Simulation summary

Crystal & Symmetry & Case & Method & Remark & Result \\
\hline
Hf₅Co₂Au & I4/mcm, No. 140 & Ga dopant on an Au site (Ga_Au), 1 in 4 & r²SCAN & - & density of states within about 0.4 eV of the Fermi level 0.879 states/eV per atom \\
Co3CuS8 & R-3 & Sn substituting for Co, 1 in 6 & r²SCAN & - & density of states within about 0.4 eV of the Fermi level 0.359 states/eV per atom; spin polarisation near the Fermi level 47.90 %; net spin moment of the cell 5.139 μB; largest spin moment on one atom 1.323 μB \\
PtNiSi & P4/nmm, No. 129 & In dopant on a Si site (In_Si), 1 in 8 & PBEsol+DMFT & - & largest lasting moment of a d shell in the paramagnet 0.026 μB; largest instantaneous moment of a d shell 0.956 μB \\
HfZr₂SnSe₈ & P3̄m1, No. 164 & Pb dopant on a Sn site (Pb_Sn), 1 in 4 & rMS-RPBEl & doubtful: it includes the strain energy of another functional's geometry & substitution energy 1.16 eV \\
AuAg₂SiSe₄ & I4̄2m, No. 121 & (100) slab, 5.8 Å film & r²SCAN & - & surface energy 0.32 J/m2 \\
1T-NbTe2 & P-3m1 & Bi substituting for Nb, 25% Bi & HSE06+D3(BJ) & doubtful & density of states within about 0.4 eV of the Fermi level 0.383 states/eV per atom \\
Nb₂CuC MAX phase & - & - & PBEsol & - & volume 13.7 Å³/atom \\
Ta₂NbCN₂ & P3m1, No. 156 & W dopant on a Nb site (W_Nb), 1 in 4 & HSE06 & - & density of states within about 0.4 eV of the Fermi level 0.307 states/eV per atom \\
Co₄NiCu & P3m1, No. 156 & (112̄0) slab, 7.4 Å film & HSE06 & doubtful: the run may have ended in a false, metastable or unconverged electronic or spin state & net moment 1.47 μB/atom \\
TiRh₇ & Fm3̄m, No. 225 & neutral Rh antisite on the Ti site (Rh_Ti), 32-atom cell & PBEsol & - & density of states within about 0.4 eV of the Fermi level 1.094 states/eV per atom \\
CsRbK₂Cl₄ & P2/m, No. 10 & neutral Rb antisite on the Cs site (Rb_Cs), 32-atom cell & r²SCAN & - & mean outward shift of the defect site's first shell of neighbours -0.097 Å; largest shift of a host atom 0.100 Å \\
dizirconium silicide & I4/mcm, No. 140 & In dopant on a Si site (In_Si), 1 in 8 & PET-OMat-S (machine-learned potential) & - & substitution energy 2.19 eV \\